DFT results

Formula, Symmetry, Case, Method, Result, lab value
O4 Si1 Ti3, No. 44, -, PBEsol, density ρ 4.792 g/cc; ⟨d_NN⟩ 2.076 angstrom; length of lattice vector a 2.739 angstrom; lattice constant b 11.85 angstrom; lattice constant c 5.034 angstrom; Si-site bond length averaged over the 4 nearest neighbours 2.235 angstrom, -
Cd2Hg3Se3Te2, R3m, -, PBEsol, density ρ 7.074 g/cc; ⟨d_NN⟩ 2.694 angstrom; length of lattice vector a 4.442 angstrom; lattice constant c 54.33 angstrom; Hg-site bond length averaged over the 4 nearest neighbours 2.719 angstrom, -
Ga1 Ge1, No. 186, -, PBEsol, density ρ 5.317 g/cc; ⟨d_NN⟩ 2.424 angstrom; length of lattice vector a 3.749 angstrom; lattice constant c 7.307 angstrom; Ga-site bond length averaged over the 4 nearest neighbours 2.473 angstrom, -
copper dialuminide (CuAl2), No. 139, -, PBE+D3(BJ), density ρ 4.639 g/cc; ⟨d_NN⟩ 2.609 angstrom; length of lattice vector a 2.729 angstrom; lattice constant c 11.29 angstrom; Al-site bond length averaged over the 13 nearest neighbours 2.798 angstrom, "a = 4.04, c = 5.8 Å (θ'); CuAl2 (khatyrkite, I4/mcm): density = 4.42 g/cm³ (calculated from X-ray cell, natural crystal with minor Zn)"
CuAgBr2, R3m, -, PBEsol, density ρ 5.484 g/cc; ⟨d_NN⟩ 2.475 angstrom; length of lattice vector a 4.062 angstrom; lattice constant c 21.05 angstrom; Cu-site bond length averaged over the 4 nearest neighbours 2.447 angstrom, -
Be3 Cd1 S3 Se1, No. 156, -, PBEsol, density ρ 3.794 g/cc; ⟨d_NN⟩ 2.142 angstrom; length of lattice vector a 3.614 angstrom; lattice constant c 12.18 angstrom; Be-site bond length averaged over the 4 nearest neighbours 2.169 angstrom, -
rubidium cadmium fluoride (RbCdF3), No. 221, -1.5% biaxial strain in the (110) plane, PBE, density ρ 4.709 g/cc; ⟨d_NN⟩ 2.415 angstrom; smallest first-neighbour distance of cadmium 2.218 angstrom; maximum first-shell bond length around cadmium 2.251 angstrom; strain perpendicular to the (110) plane 1.472 %, "unstrained RbCdF3 (perovskite (cubic), Pm-3m): density = 4.971 g/cm³ (298 K, X-ray)"
C1 O4 Si1, No. 65, -, PBE, density ρ 3.488 g/cc; ⟨d_NN⟩ 1.619 angstrom; length of lattice vector a 6.238 angstrom; lattice constant b 6.636 angstrom; lattice constant c 2.394 angstrom; C-site bond length averaged over the 6 nearest neighbours 1.766 angstrom, -
O6 Pb2 Sn1 Ti1, No. 123, -, r2SCAN, density ρ 8.706 g/cc; ⟨d_NN⟩ 2.148 angstrom; length of lattice vector a 5.664 angstrom; lattice constant c 4.025 angstrom; Pb-site bond length averaged over the 12 nearest neighbours 2.837 angstrom, -
O5 Sn1 Zn4, No. 160, -, PBE, density ρ 5.660 g/cc; ⟨d_NN⟩ 2.032 angstrom; length of lattice vector a 3.304 angstrom; lattice constant c 42.85 angstrom; Sn-site bond length averaged over the 4 nearest neighbours 2.334 angstrom, -
Ga2BiCl, P-6m2, -, rev-vdW-DF2, density ρ 5.430 g/cc; ⟨d_NN⟩ 2.658 angstrom; length of lattice vector a 3.716 angstrom; lattice constant c 19.63 angstrom; Cl-site bond length averaged over the 3 nearest neighbours 2.675 angstrom, -
magnesium silicon phosphide (MgSiP2), No. 166, -, PBEsol, density ρ 2.897 g/cc; ⟨d_NN⟩ 2.480 angstrom; length of lattice vector a 3.483 angstrom; lattice constant c 18.71 angstrom; minimum pair distance r_min around Mg sites 2.694 angstrom, "MgSiP2 (chalcopyrite, I-42d): density = 2.296 g/cm³ (X-ray)"